Computed values

crystal	symmetry	case	theory	remark	result
hexagonal LuRh₃B₂	P6/mmm, #191	-	GGA-PBEsol	not checked against measurements	electron-phonon interaction constant lambda 0.714; electron–phonon transport coupling parameter λ_tr for current along a 0.629; transport electron-phonon coupling constant λ_tr along c 0.865; logarithmic mean phonon energy, ω_log 12.3 meV
orthorhombic Ni₂Si	Pnma, #62	random distribution of Ni on the Si sublattice, Si-site fraction 19%, overall site fraction 6.2/100, no phonons, direction-averaged	r2SCAN + Kubo-Greenwood on PBEsol geometries	not checked against measurements	ρ_0 80.3 μΩ cm; ρ_res/c (c = defect concentration) 13 μΩ cm per % of sites
gaseous ZrBr2⁻	-	anion of: zirconium dibromide	ωB97M-V//ωB97X-D3(BJ)	a ground state's spin is unsure	lowest-energy spin multiplicity 2
an adlayer of NH on Si-terminated C49-TiSi2(021) (axes a < c < b)	-	1.36 nm² cell	rev-vdW-DF2	-	work function Φ at 0.7 nm⁻² 4.77 eV; average QTAIM (Bader) charge per adsorbate at 0.7 nm⁻² -1.29 e; work function Φ at 2.2 nm⁻² 4.40 eV; average QTAIM (Bader) charge per adsorbate at 2.2 nm⁻² -1.29 e; work function Φ at 3.7 nm⁻² 4.15 eV; average QTAIM (Bader) charge per adsorbate at 3.7 nm⁻² -1.35 e
amorphous SiO₂ surface bearing 4.1 OH groups per nm²	-	reaction O-H* + SiMe3Cl → O-SiMe3* + HCl (SiMe3Cl = chlorotrimethylsilane), 1.45 nm² supercell, gas pressure 10 Pa	transition-state theory on r2SCAN+rVV10	this method missed its lab check on sticking probabilities; one patch of a glass that a learned potential made; the slab has a lower form	log₁₀ of the net reaction rate per surface site (s⁻¹) at 150 °C, side reactions ignored -7.8; log₁₀ of the net reaction rate per surface site (s⁻¹) at 250 °C, side reactions ignored -6.5; log₁₀ of the net reaction rate per surface site (s⁻¹) at 350 °C, side reactions ignored -5.6; log₁₀ of the net reaction rate per surface site (s⁻¹) at 450 °C, side reactions ignored -4.9
bare AlN(0001) with a (2×2) Al adatom reconstruction	-	reaction SiH4(g) → SiH3* + H* (dissociative adsorption; SiH3 goes to the Al adatom and H to the Al rest atom) at an adatom and the nearest rest atom (bare Al and bare Al), periodic cell with a 1.00 nm² cross section	r2SCAN+rVV10	other bonds change too	zero-point correction to the activation barrier (from an intermediate) -0.03 eV; ΔZPE‡ relative to the separated reactants 0.01 eV
the reaction Al(CH3)I* → Al(CH3)* + I* on Mo(111)	-	-	r2SCAN+rVV10//rev-vdW-DF2	the same calculation in rev-vdW-DF2 missed its lab check; no saddle, as the path falls straight to the products; the top lies below the separated reactants or products	top of the proposed energy profile, referenced to the adsorbed reactant -0.06 eV
gaseous BBr3(CO)	-	-	PBE0-D3(BJ)	-	dipole moment 2.21 D; energy of the highest-lying occupied molecular orbital -8.03 eV; theoretical H-L gap 5.25 eV; zero-point vibrational energy 37.9 kJ mol⁻¹; absolute entropy at 298 K (standard state) 376 J/(mol K); calculated harmonic wavenumber of the strongest IR absorption band 2273 cm⁻¹